a-InGaZnO (In:Ga:Zn = 3:2:1), O atom (neighbours Ga at 1.79 Å (which has 4 O), Zn at 1.99 Å (5 O), In at 2.17 Å (6 O); 3.92 Å from the defect) at an O vacancy (charge 0; the missing O was bonded to 2 In, 1 Ga and 1 Zn; nearest metals In at 1.7 Å, Ga at 1.8 Å, Zn at 2.2 Å, In at 2.4 Å and In at 3.4 Å), broadened by 1 eV, energy scale aligned to the experimental peak of ZnO; LAK with a full core hole on r²SCAN geometries (remark: not checked against measurements; a learned potential made the glass); peak cross-section of the O K-edge absorption (1st of 3 peaks): 0.87 Mb; peak cross-section of the O K-edge absorption (2nd of 3 peaks): 0.80 Mb; peak cross-section of the O K-edge absorption (3rd of 3 peaks): 0.62 Mb
low-density amorphous structure of InGaZnO4 at 5.53 grams per cubic centimetre, O atom (neighbours Ga at 1.83 Å (which has 5 O), Zn at 1.90 Å (4 O), Zn at 1.91 Å (4 O)), melt-quench model no. 7, without defects, 1 eV smearing, energy calibration from the experimental ZnO peak position; r²SCAN with a full core hole (remark: not checked against measurements; a learned potential made the glass); peak cross-section of the O K-edge absorption (1st of 3 peaks): 1.09 Mb; peak cross-section of the O K-edge absorption (2nd of 3 peaks): 0.88 Mb; peak cross-section of the O K-edge absorption (3rd of 3 peaks): 0.61 Mb
amorphous In-Ga oxide (In:Ga = 1:5), O atom (neighbours Ga at 1.85 Å (which has 4 O), Ga at 1.87 Å (4 O), In at 2.19 Å (6 O)), defect-free, quenched sample 5, 1 eV broadening, energy scale calibrated to ZnO's measured peak; r²SCAN with a full core hole (remark: not checked against measurements; a learned potential made the glass); peak cross-section of the O K-edge absorption (1st of 3 peaks): 1.18 Mb; peak cross-section of the O K-edge absorption (2nd of 3 peaks): 1.01 Mb; peak cross-section of the O K-edge absorption (3rd of 3 peaks): 0.31 Mb
amorphous GaZnO_x (Ga/Zn = 5/1), O atom (neighbours Ga at 1.91 Å (which has 4 O), Ga at 1.93 Å (4 O), Ga at 2.00 Å (4 O); 2.1 Å from the defect) at an O vacancy (charge +2; the missing O was bonded to 3 Ga; nearest metals Ga at 1.9 Å, Ga at 2.8 Å, Ga at 2.9 Å, Ga at 3.1 Å and Ga at 3.6 Å), broadened by 1 eV, energy scale aligned to the experimental peak of ZnO; r²SCAN with half a core hole (remark: not checked against measurements; a learned potential made the glass; includes a lasting rearrangement of the glass); peak cross-section of the O K-edge absorption (1st of 2 peaks): 1.43 Mb; peak cross-section of the O K-edge absorption (2nd of 2 peaks): 0.74 Mb
amorphous InZnO_x (In/Zn = 1/2), O atom (neighbours In at 2.09 Å (which has 5 O), In at 2.22 Å (6 O), In at 2.29 Å (6 O), In at 2.31 Å (6 O)), melt-quench model no. 6, without defects, 1 eV smearing, energy calibration from the experimental ZnO peak position; r²SCAN with a full core hole (remark: not checked against measurements; a learned potential made the glass); peak cross-section of the O K-edge absorption (1st of 2 peaks): 1.10 Mb; peak cross-section of the O K-edge absorption (2nd of 2 peaks): 0.86 Mb
amorphous GaZnO_x (Ga/Zn = 1/5), O atom (neighbours Ga at 1.87 Å (which has 4 O), Ga at 1.90 Å (4 O), Ga at 1.92 Å (4 O)), melt-quench model no. 7, without defects, 1 eV smearing, energy calibration from the experimental ZnO peak position; r²SCAN with a full core hole (remark: not checked against measurements; a learned potential made the glass); peak cross-section of the O K-edge absorption (1st of 3 peaks): 1.16 Mb; peak cross-section of the O K-edge absorption (2nd of 3 peaks): 0.66 Mb; peak cross-section of the O K-edge absorption (3rd of 3 peaks): 0.43 Mb